Calculated properties

Calculations on Ca-doped, O-deficient anatase TiO<sub>2</sub> (1 Ca_Ti + 1 V_O in 8 f.u.) (lowest arrangement found, stress-free, space group Cm, the ideal anatase cell's axes a ≤ b) with DFT-PBEsol (remark: not checked against measurements; the anatase cell is probably only metastable; the cell is polar, so this may be a frozen ferroelectric's response; includes local shifts around the defects) yield a point-charge polarization with formal ionic charges of 4.5 μC/cm². Calculations on Ruddlesden-Popper Sr4Ti3O10 ((001) film clamped to the lattice of SrRuO3, space group I4/mmm, the ideal Ruddlesden-Popper cell's axes a ≤ b) with r²SCAN+rVV10 (remark: not checked against measurements; functionals disagree on whether it's polar) yield a point-charge polarization with formal ionic charges of 0.0 μC/cm². Calculations on perovskite-type SrTiO<sub>3</sub> with 1 Zn on the Ti sublattice and 1 vacancy on the O sublattice per 8 formula units (lowest arrangement found, stress-free, space group P1, pseudocubic axes a ≤ b ≤ c) with DFT-PBEsol (remark: not checked against measurements; the cell is polar, so this may be a frozen ferroelectric's response; omits the quantum motion that keeps real SrTiO3 non-polar; includes local shifts around the defects) yield a point-charge polarization with formal ionic charges of 5.5 μC/cm². With DFT (LDA), we obtain for a perovskite SrTiO<sub>3</sub>/BaTiO<sub>3</sub> (001) superlattice (2 and 2 cation planes in turn, stress-free, space group Cm, pseudocubic axes a ≤ b) (remark: not checked against measurements; the cell is polar, so this may be a frozen ferroelectric's response; its symmetry isn't settled; omits the quantum motion that keeps real SrTiO3 non-polar) a point-charge polarization with formal ionic charges of 13.4 μC/cm². With DFT (LDA), we obtain for perovskite SrTiO<sub>3</sub>:Zn,Nb (1 Zn_Ti + 2 Nb_Ti per 4 f.u.) (lowest arrangement found, stress-free, space group P1, pseudocubic axes a ≤ b ≤ c) (remark: not checked against measurements; the cell is polar, so this may be a frozen ferroelectric's response; omits the quantum motion that keeps real SrTiO3 non-polar; includes local shifts around the defects) a point-charge polarization with formal ionic charges of 6.8 μC/cm². With DFT (LDA), we obtain for perovskite CaTiO<sub>3</sub> with 3 Ca replaced by Y and 3 Ti by Al in a supercell of 8 formula units (one quasi-random cell, stress-free, space group P1, pseudocubic axes a ≤ b ≤ c) (remark: not checked against measurements; the perovskite cell's tilts and polarity may come from its cation order; the cell is polar, so this may be a frozen ferroelectric's response; includes local shifts around the defects) a point-charge polarization with formal ionic charges of 2.9 μC/cm². Calculations on a superlattice built from repeated rutile TiO<sub>2</sub>/ZrO<sub>2</sub> (100) bilayers (1 and 3 cation planes in turn, stress-free, space group P2, the ideal rutile cell's axes) with DFT-PBEsol (remark: not checked against measurements; the cell is polar, so this may be a frozen ferroelectric's response; undoped rutile TiO2 comes out much too soft) yield a point-charge polarization with formal ionic charges of 14.1 μC/cm². With r²SCAN+rVV10, we obtain for anatase TiO<sub>2</sub> co-doped with 1 Be on Ti and 2 F on O sites per 8 formula units (lowest arrangement found, stress-free, space group P1, the ideal anatase cell's axes a ≤ b) (remark: not checked against measurements; the cell is polar, so this may be a frozen ferroelectric's response; includes local shifts around the defects) a point-charge polarization with formal ionic charges of 17.5 μC/cm². With DFT (LDA), we obtain for rutile TiO2 ((101) film strained 25% of the way to the lattice of MoO2, space group P21/c, the ideal rutile cell's axes) (remark: not checked against measurements; undoped rutile TiO2 comes out much too soft) a point-charge polarization with formal ionic charges of 0.0 μC/cm². Calculations on perovskite CaTiO<sub>3</sub>:Ga,Nb (1 Ga_Ti + 1 Nb_Ti per 8 f.u.) (lowest arrangement found, stress-free, space group P1, pseudocubic axes a ≤ b ≤ c) with DFT (LDA) (remark: not checked against measurements; functionals disagree on how polar it is; the cell is polar, so this may be a frozen ferroelectric's response; includes local shifts around the defects) yield a point-charge polarization with formal ionic charges of 1.3 μC/cm². Calculations on La/Ta co-substituted rutile TiO<sub>2</sub> (1 La and 1 Ta per 8 f.u., each replacing one Ti) (lowest arrangement found, stress-free, space group P1, the ideal rutile cell's axes a ≤ b) with DFT-PBEsol (remark: not checked against measurements; the rutile cell is partly reconstructed; the cell is polar, so this may be a frozen ferroelectric's response; undoped rutile TiO2 comes out much too soft; includes local shifts around the defects) yield a point-charge polarization with formal ionic charges of 22.7 μC/cm². Calculations on rutile TiO2 with 1 Ba for Ti and 2 Ta for Ti in 16 formula units (lowest arrangement found, stress-free, space group P1, the ideal rutile cell's axes a ≤ b) with r²SCAN+rVV10 (remark: not checked against measurements; the rutile cell is partly reconstructed; the rutile cell can't hold a distortion that may lower it; the cell is polar, so this may be a frozen ferroelectric's response; undoped rutile TiO2 comes out much too soft; includes local shifts around the defects) yield a point-charge polarization with formal ionic charges of 23.0 μC/cm². With r²SCAN+rVV10, we obtain for rutile TiO<sub>2</sub> with 2 Ga_Ti and 1 V_O per 8-f.u. cell (lowest arrangement found, (001) film at +2% biaxial strain, space group P1, the ideal rutile cell's axes a ≤ b) (remark: not checked against measurements; the cell is polar, so this may be a frozen ferroelectric's response; undoped rutile TiO2 comes out much too soft; includes local shifts around the defects) a point-charge polarization with formal ionic charges of 11.5 μC/cm². With r²SCAN+rVV10, we obtain for TiO<sub>2</sub> (rutile phase, 8-f.u. supercell, 3 Ti replaced with Hf) (one quasi-random cell, stress-free, space group Imm2, the ideal rutile cell's axes a ≤ b) (remark: not checked against measurements; the cell is polar, so this may be a frozen ferroelectric's response; undoped rutile TiO2 comes out much too soft; includes local shifts around the defects) a point-charge polarization with formal ionic charges of 13.6 μC/cm². Calculations on perovskite BaTiO<sub>3</sub> with 1 V_Ba + 1 V_O per 8 f.u. (lowest arrangement found, stress-free, space group Cm, pseudocubic axes a ≤ b ≤ c) with DFT (LDA) (remark: not checked against measurements; the cell is polar, so this may be a frozen ferroelectric's response; includes local shifts around the defects) yield a point-charge polarization with formal ionic charges of 16.4 μC/cm². Calculations on Zr-substituted perovskite BaTiO<sub>3</sub> (1 Zr on Ti sites per 8 formula units) (stress-free, space group R3m, pseudocubic axes a ≤ b ≤ c) with DFT (LDA) (remark: not checked against measurements; the cell is polar, so this may be a frozen ferroelectric's response; includes local shifts around the defects) yield a point-charge polarization with formal ionic charges of 18.3 μC/cm². With DFT-PBEsol, we obtain for perovskite-phase SrTiO<sub>3</sub> with 2 nitrogen substituted for oxygen and 1 oxygen vacancy for every 4 formula units (lowest arrangement found, stress-free, space group P1, pseudocubic axes a ≤ b ≤ c) (remark: not checked against measurements; the cell is polar, so this may be a frozen ferroelectric's response; omits the quantum motion that keeps real SrTiO3 non-polar; includes local shifts around the defects) a point-charge polarization with formal ionic charges of 11.2 μC/cm². Calculations on rutile TiO2 with 1 Be for Ti and 1 W for Ti in 8 formula units (lowest arrangement found, stress-free, space group P1, the ideal rutile cell's axes a ≤ b) with DFT-PBEsol (remark: not checked against measurements; the rutile cell is partly reconstructed; the cell is polar, so this may be a frozen ferroelectric's response; undoped rutile TiO2 comes out much too soft; includes local shifts around the defects) yield a point-charge polarization with formal ionic charges of 22.0 μC/cm². With DFT-PBEsol, we obtain for a (001) superlattice of anatase TiO2 and HfO2 (3 and 1 cation planes in turn, stress-free, space group C2, the ideal anatase cell's axes a ≤ b) (remark: not checked against measurements; functionals disagree on whether it's polar; the cell is polar, so this may be a frozen ferroelectric's response) a point-charge polarization with formal ionic charges of 3.7 μC/cm². With DFT-PBEsol, we obtain for perovskite CaTiO3 with 1 Al for Ti and 1 interstitial H in 8 formula units (lowest arrangement found, stress-free, space group P1, pseudocubic axes a ≤ b ≤ c) (remark: not checked against measurements; the cell is polar, so this may be a frozen ferroelectric's response; includes local shifts around the defects) a point-charge polarization with formal ionic charges of 6.3 μC/cm². With r²SCAN+rVV10, we obtain for rutile TiO<sub>2</sub> with 2 Al_Ti and 1 V_O per 16-f.u. cell (lowest arrangement found, (110) film strained 50% of the way to the lattice of IrO2, space group Cm, the ideal rutile cell's axes a ≤ b) (remark: not checked against measurements; the rutile cell can't hold a distortion that may lower it; for one orientation of the dopants; the cell is polar, so this may be a frozen ferroelectric's response; undoped rutile TiO2 comes out much too soft; includes local shifts around the defects) a point-charge polarization with formal ionic charges of 16.6 μC/cm². Calculations on a (110) superlattice of perovskite SrTiO3 and LaScO3 (1 and 1 cation planes in turn, stress-free, space group P21, pseudocubic axes a ≤ b) with r²SCAN+rVV10 (remark: not checked against measurements; the cell is polar, so this may be a frozen ferroelectric's response; omits the quantum motion that keeps real SrTiO3 non-polar) yield a point-charge polarization with formal ionic charges of 10.0 μC/cm². With DFT-PBEsol, we obtain for rutile TiO<sub>2</sub> with 1 Mg_Ti and 1 V_O per 8-f.u. cell (lowest arrangement found, (110) film at +2% biaxial strain, space group P1, the ideal rutile cell's axes a ≤ b) (remark: not checked against measurements; for one orientation of the dopants; the cell is polar, so this may be a frozen ferroelectric's response; undoped rutile TiO2 comes out much too soft; includes local shifts around the defects) a point-charge polarization with formal ionic charges of 14.1 μC/cm². With DFT-PBEsol, we obtain for rutile TiO2 with 1 Zn for Ti and 2 Ta for Ti in 8 formula units (lowest arrangement found, stress-free, space group Imm2, the ideal rutile cell's axes a ≤ b) (remark: not checked against measurements; functionals disagree on whether it's polar; the cell is polar, so this may be a frozen ferroelectric's response; undoped rutile TiO2 comes out much too soft; includes local shifts around the defects) a point-charge polarization with formal ionic charges of 7.3 μC/cm². Calculations on In/W co-substituted rutile TiO<sub>2</sub> (2 In and 1 W per 8 f.u., each replacing one Ti) (lowest arrangement found, stress-free, space group Imm2, the ideal rutile cell's axes a ≤ b) with DFT (LDA) (remark: not checked against measurements; the cell is polar, so this may be a frozen ferroelectric's response; undoped rutile TiO2 comes out much too soft; includes local shifts around the defects) yield a point-charge polarization with formal ionic charges of 13.0 μC/cm². Calculations on Nd-doped, O-deficient anatase TiO<sub>2</sub> (2 Nd_Ti + 1 V_O in 16 f.u.) (lowest arrangement found, stress-free, space group P1, the ideal anatase cell's axes a ≤ b) with DFT-PBEsol (remark: not checked against measurements; the cell is polar, so this may be a frozen ferroelectric's response; includes local shifts around the defects) yield a point-charge polarization with formal ionic charges of 7.9 μC/cm². Calculations on perovskite SrTiO3 with 3 Y for Sr and 3 Al for Ti in 8 formula units (one quasi-random cell, stress-free, space group P1, pseudocubic axes a ≤ b ≤ c) with r²SCAN+rVV10 (remark: not checked against measurements; the cell is polar, so this may be a frozen ferroelectric's response; omits the quantum motion that keeps real SrTiO3 non-polar; includes local shifts around the defects) yield a point-charge polarization with formal ionic charges of 9.2 μC/cm². Calculations on TiO<sub>2</sub> (rutile phase, 8-f.u. supercell, 1 Ti replaced with Si) ((110) film clamped to the lattice of RuO2, space group P1, the ideal rutile cell's axes a ≤ b) with r²SCAN+rVV10 (remark: not checked against measurements; for one orientation of the dopants; the cell is polar, so this may be a frozen ferroelectric's response; undoped rutile TiO2 comes out much too soft; includes local shifts around the defects) yield a point-charge polarization with formal ionic charges of 12.6 μC/cm². With r²SCAN+rVV10, we obtain for perovskite BaTiO<sub>3</sub> with 1 Ti replaced by Ga and 1 O by F in a supercell of 8 formula units (lowest arrangement found, stress-free, space group Cm, pseudocubic axes a ≤ b ≤ c) (remark: not checked against measurements; the cell is polar, so this may be a frozen ferroelectric's response; includes local shifts around the defects) a point-charge polarization with formal ionic charges of 19.1 μC/cm². With DFT (LDA), we obtain for rutile TiO<sub>2</sub> with 2 Al_Ti and 1 V_O per 16-f.u. cell (lowest arrangement found, (001) film at -2% biaxial strain, space group Fmm2, the ideal rutile cell's axes a ≤ b) (remark: not checked against measurements; the rutile cell can't hold a distortion that may lower it; functionals disagree on whether it's polar; the cell is polar, so this may be a frozen ferroelectric's response; undoped rutile TiO2 comes out much too soft; includes local shifts around the defects) a point-charge polarization with formal ionic charges of 7.5 μC/cm². Calculations on rutile TiO<sub>2</sub> with 1 Mg_Ti and 1 V_O per 8-f.u. cell (lowest arrangement found, (110) film clamped to the lattice of IrO2, space group P1, the ideal rutile cell's axes a ≤ b) with DFT (LDA) (remark: not checked against measurements; functionals disagree on whether it's polar; for one orientation of the dopants; the cell is polar, so this may be a frozen ferroelectric's response; undoped rutile TiO2 comes out much too soft; includes local shifts around the defects) yield a point-charge polarization with formal ionic charges of 30.9 μC/cm². Calculations on Al/Ta co-substituted rutile TiO<sub>2</sub> (1 Al and 1 Ta per 8 f.u., each replacing one Ti) (lowest arrangement found, (110) film clamped to the lattice of SnO2, space group Cm, the ideal rutile cell's axes a ≤ b) with DFT (LDA) (remark: not checked against measurements; functionals give different space groups; for one orientation of the dopants; the cell is polar, so this may be a frozen ferroelectric's response; undoped rutile TiO2 comes out much too soft; includes local shifts around the defects) yield a point-charge polarization with formal ionic charges of 48.7 μC/cm².